DFT results

the gas-phase addition MoOF4 + BH3 → MoH(BH2O)F4 by ωB97M-V//ωB97X-D3(BJ) -> Eckart tunneling coefficient of the highest-lying transition state at 100 °C 1, Eckart tunneling coefficient of the highest-lying transition state at 200 °C 1, Eckart tunneling coefficient of the highest-lying transition state at 300 °C 1, Eckart tunneling coefficient of the highest-lying transition state at 400 °C 1
gas-phase reaction GeH3(NiPr2) → GeH2 + HNiPr2 by transition-state theory on ωB97M(2)//PBE0-D3(BJ) (remark: not checked against measurements) -> log10[k∞(200 °C)/s⁻¹] -10.8, log10[k∞(300 °C)/s⁻¹] -6.6, log10[k∞(400 °C)/s⁻¹] -3.7
amorphous In-Ga-Zn oxide (In:Ga:Zn = 1:1:4), O atom (of a hydroxyl; neighbours Ga at 1.94 Å (which has 5 O), Zn at 2.03 Å (4 O); H at 0.968 Å; 0.97 Å from the defect) at interstitial H (charge +1; as a hydroxyl; nearest metals Ga at 2.5 Å, Zn at 2.5 Å, Zn at 2.6 Å, Zn at 2.7 Å and In at 2.8 Å), 1 eV broadening, energy scale calibrated to ZnO's measured peak by LAK with a full core hole on r2SCAN geometries (remark: such values missed their lab check; a learned potential made the glass) -> E_peak (O K-edge XAS, peak 5 of 5) 544.3 eV
reaction MoO2Cl2* + SiH3* → MoO2Cl* + SiH3Cl* on Mo/Si-terminated tetragonal MoSi2(110) by RPBE//rev-vdW-DF2 (remark: this method puts whole depositions too far uphill) -> ΔrE for separately adsorbed species 0.10 eV
Zr solute at the fcc Cu Σ5 (001) twist grain boundary, one solute atom per 0.64 nm² by RPBE (remark: only its sign in r2SCAN was checked against measurements) -> change in ideal work of separation per segregant atom, Rice-Wang thermodynamic model, segregant at its most favourable site on either fracture surface (negative if embrittling) 0.74 eV
wurtzite GaN, gallium-on-nitrogen antisite (GaN), net spin 0 μB at charge +4 and 1 μB at charge +3 by DD-r2SCAN (remark: one charge is never the lowest (negative U); from an extrapolated curve; such barriers missed their lab check, and real ones can be far lower) -> classical barrier for electron capture at charge state +4 (configuration-coordinate diagram) 1.22 eV
diamond cubic Si, substitutional platinum (PtSi), charge +1, spin 1/2, about C3v symmetry, nucleus: Si with 3 Si at 2.35 to 2.38 Å and 1 Pt at 2.36 Å, 3.93 Å from the atom with the most spin, mean of 3 alike by HSE06 -> local spin population from Voronoi analysis 0.047 electrons, p-orbital spin population in the atom's PAW sphere 0.009 electrons, Nd↑ − Nd↓ in the atom's PAW sphere 0.005 electrons
near-interface H interstitial in nitrided SiO2/4H-SiC on the polar faces, 1.0 Å into the amorphous SiO2 from interface 2, the C face, (000-1), of 4H-SiC against nitrided SiO2, bonded to 1 O at charge +1, bonded to 1 O at charge -1 by HISS (remark: one site in one model; the H stays a proton, with its electrons on the stack's own atoms; the same calculation in HSE06 missed its lab check) -> (+1/0) charge transition level above the VBM of 4H-SiC 0.76 eV, (0/-1) charge transition level above the VBM of 4H-SiC 1.83 eV
surface step BHOC(CH3)(CHC(CH3)(O))* → BOC(CH3)(CHC(CH3)(O))* + H* on the Ni(111) surface by harmonic transition-state theory on optB88-vdW//rev-vdW-DF2 (remark: the same calculation in rev-vdW-DF2 missed its lab check on barriers) -> log10 of the forward rate constant in s⁻¹ at 200 °C 11.6, log10 of the forward rate constant in s⁻¹ at 300 °C 12.1, log10 of the forward rate constant in s⁻¹ at 400 °C 12.4, log10 of the backward rate constant in site⁻¹ s⁻¹ at 300 °C and unit coverages 10.7
amorphous Al2O3 with 7.2 OH per nm², reaction O-H* + SiMe2(C2H4CF3)(NMe2) → O-SiMe2(C2H4CF3)* + HNMe2 (SiMe2(C2H4CF3)(NMe2) = (dimethylamino)dimethyl(3,3,3-trifluoropropyl)silane), 1.11 nm² cell by optB88-vdW//r2SCAN+rVV10 (remark: r2SCAN+rVV10 missed its lab check on barriers; a higher saddle may lie on the way; one patch of a glass that a learned potential made; the saddle covers only part of the step; the slab has a lower form) -> activation barrier from the adsorbed state 0.78 eV, ΔE‡ relative to the separated reactants -0.79 eV
amorphous HfO2 with 6.7 F per nm², ligand transfer F* + HI → I* + HF, which hands I to a top Hf atom (originally bonded to 5 F and 1 O), 1.19 nm² cell by ωB97M-V//r2SCAN+rVV10 (remark: not checked against measurements; one patch of a glass that a learned potential made; the surface is metastable, as it has a lower form) -> E_ads before reaction (negative = bound) -0.64 eV, energy of reaction between the separated reactants and the separated products 0.21 eV
SiBr4 adsorbed on bare TiN(100), coverage 0.86 per nm², reacted: split into SiBr3 (on Ti) and Br (on Ti), 1 Br-Si bond opened by vdW-DF2 (remark: the same calculation in r2SCAN+rVV10 missed its lab check; other products may be lower) -> reaction energy for chemisorption from the gas, with reaction at the surface (negative = exothermic) -2.88 eV
wurtzite AlN doped with 16.7% Y on the cation sites, stress-free, one quasi-random Al40Y8N48 cell, lowest unconstrained path found for polarization reversal in 48 formula units by HSE06 on r2SCAN+rVV10 geometries -> calculated E_gap (at the transition state) 4.22 eV
the reaction Ir(CO)3* → Ir(CO)2* + CO* on Al/Ir-terminated IrAl(110) by rev-vdW-DF2 -> stretched Ir-C bond length in the TS geometry (bond breaking) 2.55 Å, abs(ν_imag) at the TS, rigid slab 70 cm⁻¹, transition-state net Bader charge of the adsorbate -1.11 e, ZPVE correction to the forward barrier height -0.01 eV
amorphous Ga-Zn oxide (Ga:Zn = 2:1), Zn atom (bonded to 4 O; 2.50 Å from the defect) at interstitial H (charge +1; as a hydroxyl; nearest metals Ga at 2.4 Å, Zn at 2.5 Å, Zn at 2.5 Å, Ga at 2.7 Å and Ga at 2.8 Å) by HSE06 on r2SCAN geometries (remark: such values missed their lab check; a learned potential made the glass) -> ⁶⁷Zn quadrupolar coupling constant C_Q 21.4 MHz
gaseous ZnCl(O2CH)⁺, doublet, rearranged, cation of: chloro(formato)zinc by ωB97X-D3(BJ) -> Zn–Cl interatomic distance 2.043 Å, closest Zn-O distance 1.889 Å